{"compound": "reaction Mo((CH3)3CN)2(N(CH3)2)2* → Mo((CH3)3CN)2(N(CH3)2)* + N(CH3)2* on Si-terminated Mo3Si(110)", "method": "RPBE//rev-vdW-DF2", "remark": "this method puts whole depositions too far uphill", "reaction energy with each species adsorbed separately [eV]": -1.06}